Computed values

Q: What does DFT (PBEsol) give for IrBiS(100) (space group Pca2_1, orthorhombic) (6.1-Å-thick slab)?
A: The surface energy σ is 1.0 J m⁻².

Task: estimate the DFT (PBEsol) result for C14 Mg2Lu (space group P63/mmc).
Answer: lowest Γ-point phonon frequency excluding acoustic modes (imaginary reported as negative) 49.87 cm^-1